Calculated properties

crystal & symmetry & system & functional & vibrational free energy at 600 K by SCPH in a learned potential [meV per atom] & temperature from which it is stable by SCPH in a learned potential [K] & anharmonicity σ, without zero-point motion, at 600 K by SCPH in a learned potential \\
\hline
HgAgTlTeSe & Pnma, #62 & temperature: 600 & PET-OMat, anharmonic (SCPH), on a structure that the potential relaxed and DFT didn't & -311.1 & 0.0 & 0.62 \\